Calculated properties

Crystal	Space group	System	Method	Result
N$_2$NbV	Pmm2	m/n superlattice, m = 1, n = 1	HSEsol	bulk modulus B 372 GPa
AgCuGa2SeSTe2	P1	-	HISS	electron effective mass 0.15 m0